Calculated properties

- beta-Ga2O3, C–Mg defect pair (C(O)–Mg(Ga)), charge 0, spin 1/2, on the O site with 3 Ga at a mean 1.91 Å and the Ga site with 6 O at a mean 2.00 Å, about C1 symmetry, nucleus: Ga with 3 O at 1.83 to 1.89 Å and 1 C at 1.93 Å, 1.93 Å from the atom with the most spin: PBEsol on HSE06 geometries (remark: the isotropic part lacks core polarization) Fermi contact term for ⁶⁹Ga -75.7 MHz, anisotropic part (A∥ − a_iso)/2 of the ⁶⁹Ga hyperfine interaction 9.26 MHz
- zinc-blende GaAs [F-43m], Si on Ga's site next to interstitial H, charge +1, spin 1/2, about C3v symmetry, nucleus: Ga with 4 As at 2.44 to 2.46 Å, 6.8 Å from the atom with the most spin, mean of 3 alike: DD-PBE0 on HSE06 geometries (remark: this charge is never the stable one; the isotropic part lacks core polarization) Fermi contact term for ⁶⁹Ga 28.8 MHz, anisotropic part (A∥ − a_iso)/2 of the ⁶⁹Ga hyperfine interaction 1.66 MHz